Formula, Space group, System, Method, Remark, Result
CsNi12Be8CdAs4, Pmmm, -, r²SCAN, -, mean atomic volume 13.1 Å^3/atom
Na6Ag4Mg5Si5O20, Pc, -, r²SCAN+rVV10, -, compression modulus 94 GPa
cubic Mn₂TaSi, Fm3̄m, -, r²SCAN+rVV10, -, mass density 10.76 g/cm³; energy above the convex hull of competing phases 151 meV/atom; E_coh per atom 5.32 eV/atom; electronic density of states at the Fermi level N(EF) 0.66 per eV per atom
hexagonal NaSnN, P6₃mc, -, r²SCAN+rVV10, -, modulus of rigidity 26 GPa; Young's modulus (Y) 69 GPa
CaHf4Nb6Sn4C8, P2/m, -, r²SCAN, -, net magnetization 0.00 Bohr magnetons per atom
trigonal LiZn₂Ta₂F₁₅, P3c1, -, r²SCAN, -, compression modulus 24 GPa
hexagonal Be₄TeO₇, P6₃mc, (101̄2) face, r²SCAN, may be polar, surface energy σ 1.96 J m-2
rhombohedral Rb₄BP₂, R3̄m, -, r²SCAN+rVV10, -, mass density 2.78 g/cm³; energy above the convex hull of competing phases 69 meV/atom; E_coh per atom 2.78 eV/atom; electronic density of states at the Fermi level N(EF) 0.13 per eV per atom
triclinic Cu₁₂Cd₆Sn₅MoTe₁₈Se₅Br, P1, -, r²SCAN+rVV10, the magnetic order is undecided, maximum local moment m_max 2.13 Bohr magnetons; net magnetization 0.03 T; ferromagnetic stabilization energy relative to the lowest competing magnetic order 0.0 meV per magnetic atom
tetragonal ScAsS, P4/nmm, (101) face, r²SCAN+rVV10, -, E_vac − EF 5.20 eV
tetragonal BeZnGe₂As₄, I4̄, (116) face, r²SCAN, -, surface energy σ 0.87 J m-2
tetragonal ordered BaMg₀.₅Zn₀.₅AsF, P4̄m2, -, r²SCAN, -, enthalpy of formation -2.23 eV/atom